{"formula": "MgO", "sg": "Fm-3m", "case": "C on O's site, charge +2, spin 1, about C2v symmetry, nucleus: Mg with 6 O at 2.02 to 2.38 Å, 3.18 Å from the atom with the most spin, mean of 2 alike", "xc": "hybrid DFT (HSE06)", "remark": "this charge is never the stable one", "²⁵Mg quadrupolar coupling constant CQ [MHz]": 7.03, "η": 0.19, "local spin population from Voronoi analysis [electrons]": 0.007, "s-orbital spin population in the atom's PAW sphere [electrons]": 0.001, "p-projected spin magnetization within the atom's PAW sphere [electrons]": 0.001}